crystal & system & method & remark & result \\
\hline
polar orthorhombic (Pca21) HfO2 with La on 6.25% of the cation sites, compensating vacancies on 1.56% of the O sites and uncompensated vacancies on 1.56% of the O sites & stress-free, one quasi-random Hf30La2O62 cell, single domain, axis 1 the long one and 3 along the polarization as counted from fluorite & r²SCAN & not checked against measurements & elastic stiffness C$_{11}$ 345 GPa; elastic stiffness C$_{22}$ 372 GPa; elastic stiffness C$_{33}$ 372 GPa; elastic stiffness C$_{23}$ 122 GPa; elastic stiffness C$_{13}$ 102 GPa; elastic stiffness C$_{12}$ 132 GPa \\
scandium-doped wurtzite AlN (8.33% of cation sites) & 0 GPa, Al$_{44}$Sc$_4$N$_{48}$ quasirandom supercell, single configuration, one polar domain & r²SCAN+rVV10 & - & elastic stiffness C$_{11}$ 378 GPa; elastic stiffness C$_{12}$ 144 GPa; elastic stiffness C$_{13}$ 118 GPa; elastic stiffness C$_{33}$ 330 GPa; elastic stiffness C$_{44}$ 116 GPa \\
polar orthorhombic (Pca21) Hf0.5Zr0.5O2 with S on 6.25% of the anion sites & stress-free, one quasi-random Hf16Zr16O60S4 cell, single domain, axis 1 the long one and 3 along the polarization as counted from fluorite & LDA & not checked against measurements & elastic stiffness C$_{11}$ 401 GPa; elastic stiffness C$_{22}$ 364 GPa; elastic stiffness C$_{33}$ 314 GPa; elastic stiffness C$_{23}$ 132 GPa; elastic stiffness C$_{13}$ 129 GPa; elastic stiffness C$_{12}$ 175 GPa \\
gadolinium-doped wurtzite Ga$_{0.75}$Sc$_{0.25}$N (2.08% of cation sites) & 0 GPa, Ga$_{35}$Sc$_{12}$GdN$_{48}$ quasirandom supercell, single configuration, one polar domain & LDA & not checked against measurements & elastic stiffness C$_{11}$ 295 GPa; elastic stiffness C$_{12}$ 145 GPa; elastic stiffness C$_{13}$ 125 GPa; elastic stiffness C$_{33}$ 258 GPa; elastic stiffness C$_{44}$ 76 GPa \\
polar o-ZrO$_2$ with 6.25% of the cations replaced by Si & (001) film, -1% biaxial strain, Zr$_{30}$Si$_2$O$_{64}$ SQS cell, single domain, axis 1 = long axis, axis 3 ∥ P (fluorite reference) & LDA & not checked against measurements & elastic stiffness C$_{11}$ 359 GPa; elastic stiffness C$_{22}$ 377 GPa; elastic stiffness C$_{33}$ 395 GPa; elastic stiffness C$_{23}$ 137 GPa; elastic stiffness C$_{13}$ 128 GPa; elastic stiffness C$_{12}$ 151 GPa \\
polar orthorhombic (Pca21) ZrO2 with Mn on 6.25% of the cation sites and compensating vacancies on 3.12% of the O sites & stress-free, one quasi-random Zr30Mn2O62 cell, single domain, axis 1 the long one and 3 along the polarization as counted from fluorite & PBEsol & not checked against measurements & elastic stiffness C$_{11}$ 326 GPa; elastic stiffness C$_{22}$ 342 GPa; elastic stiffness C$_{33}$ 348 GPa; elastic stiffness C$_{23}$ 121 GPa; elastic stiffness C$_{13}$ 106 GPa; elastic stiffness C$_{12}$ 131 GPa \\
Li and Al co-doped wurtzite ZnO (16.7% and 16.7% of cation sites, respectively) & 0 GPa, Zn$_{32}$Li$_8$Al$_8$O$_{48}$ quasirandom supercell, single configuration, one polar domain & PBEsol & not checked against measurements & elastic stiffness C$_{11}$ 174 GPa; elastic stiffness C$_{12}$ 93 GPa; elastic stiffness C$_{13}$ 82 GPa; elastic stiffness C$_{33}$ 173 GPa; elastic stiffness C$_{44}$ 39 GPa \\
Li and Si co-doped wurtzite AlN (4.17% and 8.33% of cation sites, respectively) & 0 GPa, Al$_{42}$Si$_4$Li$_2$N$_{48}$ quasirandom supercell, single configuration, one polar domain & PBEsol & not checked against measurements & elastic stiffness C$_{11}$ 364 GPa; elastic stiffness C$_{12}$ 129 GPa; elastic stiffness C$_{13}$ 103 GPa; elastic stiffness C$_{33}$ 345 GPa; elastic stiffness C$_{44}$ 109 GPa \\
Y,Ti-codoped polar orthorhombic (Pca2_1) ZrO$_2$ with Y on 12.5% and Ti on 6.25% of the cation sites and compensating vacancies on 3.12% of the O sites & zero stress, single Zr$_{26}$Y$_4$Ti$_2$O$_{62}$ SQS, single domain, axis 1 ∥ long axis, axis 3 ∥ P (fluorite reference) & PBEsol & not checked against measurements; the polar phase is strongly distorted & elastic stiffness C$_{11}$ 331 GPa; elastic stiffness C$_{22}$ 370 GPa; elastic stiffness C$_{33}$ 366 GPa; elastic stiffness C$_{23}$ 126 GPa; elastic stiffness C$_{13}$ 105 GPa; elastic stiffness C$_{12}$ 135 GPa \\
wurtzite Al$_{0.75}$Sc$_{0.25}$N:O with 6.25% anion-site substitution and 2.08% of cation sites vacant for charge compensation & (0001)-oriented film at -2% biaxial strain, single Al$_{35}$Sc$_{12}$N$_{45}$O$_3$ special quasirandom structure, monodomain & r²SCAN & not checked against measurements & elastic stiffness C$_{11}$ 338 GPa; elastic stiffness C$_{12}$ 161 GPa; elastic stiffness C$_{13}$ 123 GPa; elastic stiffness C$_{33}$ 301 GPa; elastic stiffness C$_{44}$ 88 GPa \\
wurtzite GaN with Be on 6.25% of the cation sites and compensating vacancies on 2.08% of the N sites & stress-free, one quasi-random Ga45Be3N47 cell, single domain & HSE06 & not checked against measurements & elastic stiffness C$_{11}$ 348 GPa; elastic stiffness C$_{12}$ 127 GPa; elastic stiffness C$_{13}$ 93 GPa; elastic stiffness C$_{33}$ 382 GPa; elastic stiffness C$_{44}$ 94 GPa \\
aluminum-doped ZrO$_2$ in the polar Pca2_1 phase, Al on 6.25% of cation sites with compensating V_O on 1.56% of O sites & (001) film, 0% biaxial strain, Zr$_{30}$Al$_2$O$_{63}$ SQS cell, single domain, axis 1 = long axis, axis 3 ∥ P (fluorite reference) & LDA & not checked against measurements & elastic stiffness C$_{11}$ 348 GPa; elastic stiffness C$_{22}$ 390 GPa; elastic stiffness C$_{33}$ 394 GPa; elastic stiffness C$_{23}$ 137 GPa; elastic stiffness C$_{13}$ 117 GPa; elastic stiffness C$_{12}$ 143 GPa \\
scandium-doped ZrO$_2$ in the polar Pca2_1 phase, Sc on 6.25% of cation sites with compensating V_O on 1.56% of O sites & (001) film, +3% biaxial strain, Zr$_{30}$Sc$_2$O$_{63}$ SQS cell, single domain, axis 1 = long axis, axis 3 ∥ P (fluorite reference) & r²SCAN+rVV10 & not checked against measurements & elastic stiffness C$_{11}$ 165 GPa; elastic stiffness C$_{22}$ 328 GPa; elastic stiffness C$_{33}$ 326 GPa; elastic stiffness C$_{23}$ 97 GPa; elastic stiffness C$_{13}$ 47 GPa; elastic stiffness C$_{12}$ 29 GPa \\
yttrium-doped wurtzite AlN (25% of cation sites) & 0 GPa, Al$_{36}$Y$_{12}$N$_{48}$ quasirandom supercell, single configuration, one polar domain & r²SCAN & not checked against measurements & elastic stiffness C$_{11}$ 286 GPa; elastic stiffness C$_{12}$ 132 GPa; elastic stiffness C$_{13}$ 117 GPa; elastic stiffness C$_{33}$ 262 GPa; elastic stiffness C$_{44}$ 87 GPa \\
gallium-doped Hf$_{0.5}$Zr$_{0.5}$O$_2$ in the polar Pca2_1 phase, Ga on 6.25% of cation sites with compensating V_O on 1.56% of O sites & (001) film, 0% biaxial strain, Hf$_{15}$Zr$_{15}$Ga$_2$O$_{63}$ SQS cell, single domain, axis 1 = long axis, axis 3 ∥ P (fluorite reference) & r²SCAN+rVV10 & not checked against measurements & elastic stiffness C$_{11}$ 339 GPa; elastic stiffness C$_{22}$ 392 GPa; elastic stiffness C$_{33}$ 397 GPa; elastic stiffness C$_{23}$ 133 GPa; elastic stiffness C$_{13}$ 104 GPa; elastic stiffness C$_{12}$ 135 GPa \\
magnesium-doped wurtzite ZnO (66.7% of cation sites) & (0001)-oriented film at -3% biaxial strain, single Mg$_{32}$Zn$_{16}$O$_{48}$ special quasirandom structure, monodomain & PBEsol & not checked against measurements & elastic stiffness C$_{11}$ 207 GPa; elastic stiffness C$_{12}$ 121 GPa; elastic stiffness C$_{13}$ 101 GPa; elastic stiffness C$_{33}$ 227 GPa; elastic stiffness C$_{44}$ 36 GPa \\